Simulation summary

cubic Y2O3 in Ia-3, No. 206, O vacancy, charge -1, spin 1/2, about C1 symmetry, nucleus: Y with 5 O at 2.23 to 2.33 Å, 3.55 Å from the atom with the most spin by HSE06 (remark: hardly checked against measurements for such a metal; the orbital term is left out, and may be large; the isotropic part lacks core polarization) -> ⁸⁹Y Fermi contact coupling a_iso 15.6 MHz, ⁸⁹Y uniaxial hyperfine constant (A∥ − a_iso)/2 1.75 MHz